Simulation summary

Within rev-vdW-DF2, the Al3Sc(111) slab with one Ti atom substituted at the Al site 2.5 Å below its Al/Sc-terminated surface is found to have a height of Ti above the clean surface's top atoms of -2.45 Å, a displacement of Ti from the lattice site of 0.06 Å, a distance from Ti to the nearest Al of 2.83 Å, a distance from Ti to the nearest Sc of 2.89 Å, a Bader charge of Ti of 0.57 e and a largest displacement of a host atom of 0.11 Å. A surface Mo atom (bonded to 10 Mo, and to N and Sn of the adsorbate; 0.2 Å above the adsorbate-free surface's top heavy atom; one of 2 alike) beside intact adsorbed Sn(NMe2)4 on clean Mo(110) (surface coverage 0.89 nm⁻²) was studied in r2SCAN+rVV10 (remark: at best metastable, as a reacted form is lower), where its shortest bond length Mo-Mo equals 2.73 Å, its longest bond length Mo-Mo equals 3.31 Å, its bond length Mo-N (to the adsorbate) equals 2.22 Å and its bond length Mo-Sn (to the adsorbate) equals 2.91 Å. the RhCl2 + H⁺ + 2e⁻ channel in the electron ionization of gas-phase RhHCl2 was studied in ωB97M-V//ωB97X-D3(BJ) (remark: not checked against measurements; a ground state's spin is unsure), where its thermochemical threshold energy at 0 K equals 15.69 eV. CH4 on unpassivated MgO(100) (0.71 intact molecules per nm²) was studied in r2SCAN+rVV10, where its deformation energy of the surface equals 0.00 eV, its deformation energy of the adsorbate equals 0.00 eV, its interaction energy of the deformed adsorbate and surface equals -0.18 eV, its nonlocal dispersion term of the adsorption energy equals -0.09 eV, its zero-point energy change on adsorption equals 0.03 eV and its highest harmonic wavenumber of the adsorbate equals 3146 cm-1. Si-site Cr in zinc-blende SiC (lowest-energy configuration for each charge state) was studied in r2SCAN meta-GGA (remark: not checked against measurements), where its isotropic principal value of the elastic dipole (positive if it expands the crystal) (charge 0) equals 4.1 eV. The reaction Si-C + H2 → Si-H + H-C of one molecule with one Si-C bond in H-free a-SiO_xC_y with 9 at.% C (cell composition Si42C10O64) (at one 1.98 Å bond picked for a low transition state and for a low product, with the attacked Si bonded to 3 O and 1 C, and the leaving C to 4 Si at angles of 108°, 108° and 120° to the bond) was studied in r2SCAN on r2SCAN+rVV10 geometries (remark: not checked against measurements; the glass is a bond-switching model), where its energy of the molecule beside the bond before it reacts (relative to the free gas and the empty glass) equals -0.05 eV. Within r2SCAN+rVV10 on rev-vdW-DF2 geometries, an ordered monolayer of the thiol C7H8S (R-SH → RS* + ½ H2, R = benzyl) on clean Cu(111) (coverage 5.21 molecules nm⁻², 2 per surface cell) (remark: not checked against measurements; without the metal adatoms that real thiolates bind) is found to have a reaction energy per molecule (from the uncoated surface and the gas, negative if favourable) of -1.51 eV. A neutral O atom on N's site in clean GaN(10-10) with its in-plane lattice constants changed by −3.0% (surface cell area 1.24 nm²) was studied in r2SCAN+rVV10 (remark: includes a rearrangement of the surface; the reference has a trapped carrier, so it depends on that one's depth), where its mean length of the O atom's bonds to the host (in the second atomic layer) equals 1.99 Å. Within DLPNO-CCSD(T)/CBS//B3LYP-D4 plus ωB97M-V/SMD solvation with no outer waters, the aqueous complexation reaction [In(NH2OH)2(H2O)4]3+ + NH2OH = [In(NH2OH)3(H2O)3]3+ + H2O (ligand, in any protonation state: hydroxylamine) (remark: the same calculation in ωB97M-V/SMD missed its lab check; the method's mean absolute error on like measurements is 9.5 log units) is found to have a log10 of the binding constant at 25 °C of 3.0. the gas-phase dissociative ionization e⁻ + RhMeCl2 → RhCl2 + CH3⁺ + 2 e⁻ was studied in ωB97M-V//ωB97X-D3(BJ) (remark: not checked against measurements; a ground state's spin is unsure), where its thermochemical threshold energy at 0 K equals 11.59 eV. the reaction AlH(N(CH3)2)2* → AlH(N(CH3)2)* + N(CH3)2* on Al/Rh-terminated RhAl(110) was studied in rev-vdW-DF2 (remark: this method missed its lab check), where its activation barrier from the adsorbed reactant equals 0.90 eV and its energy of the transition state relative to the gas-phase reactant equals -2.45 eV. Within optB88-vdW//rev-vdW-DF2, the surface reaction Si2* → 2 Si* over the Al-terminated (100) plane of RuAl (remark: not checked against measurements) is found to have a reaction energy (each species adsorbed separately) of 0.03 eV.